DFT results

ScCuCaTeSe2 (Cmcm, orthorhombic)
functional: r2SCAN meta-GGA
quadrupole coupling size (Cu): 10.3 MHz
highest NQR line (Cu): 5.17 MHz
field gradient Vzz (Sc): 1.27 ×10²¹ V/m²
field gradient's asymmetry (Sc): 0.16
quadrupole coupling size (Sc): 6.76 MHz
highest NQR line (Sc): 1.44 MHz

CaSr2 (I4/mmm, tetragonal)
functional: r2SCAN meta-GGA
quadrupole coupling size (Ca): 0.182 MHz
highest NQR line (Ca): 0.039 MHz

BaCaMgSbAs (Cmc21)
functional: r2SCAN+rVV10
quadrupole coupling size (As): 35.5 MHz
highest NQR line (As): 18.0 MHz

BaCaZn2 (P4/mmm)
functional: r2SCAN meta-GGA
quadrupole coupling size (Ca): 2.12 MHz
highest NQR line (Ca): 0.455 MHz
field gradient Vzz (Zn): -1.52 ×10²¹ V/m²
field gradient's asymmetry (Zn): 0.01
quadrupole coupling size (Zn): 4.48 MHz
highest NQR line (Zn): 1.34 MHz

RhMgSrBa (R3m, rhombohedral)
functional: r2SCAN+rVV10
quadrupole coupling size (Sr): 6.23 MHz
highest NQR line (Sr): 1.04 MHz
field gradient Vzz (Mg): 2.09 ×10²¹ V/m²
field gradient's asymmetry (Mg): 0.00
quadrupole coupling size (Mg): 10.0 MHz
highest NQR line (Mg): 3.01 MHz

Ca3Sc2TaN6 (C2/m)
functional: r2SCAN meta-GGA
quadrupole coupling size (Ta): 252 MHz
highest NQR line (Ta): 53.6 MHz

NiV (Pmma, orthorhombic)
functional: r2SCAN meta-GGA
quadrupole coupling size (Ni): 3.00 MHz
highest NQR line (Ni): 1.69 MHz

ordered Sr0.5Ca0.5AuSb (P-3m1, trigonal)
functional: r2SCAN+rVV10
quadrupole coupling size (Ca): 0.206 MHz
highest NQR line (Ca): 0.044 MHz
field gradient Vzz (Sb): -21.4 ×10²¹ V/m²
field gradient's asymmetry (Sb): 0.00
quadrupole coupling size (Sb): 281 MHz
highest NQR line (Sb): 84.4 MHz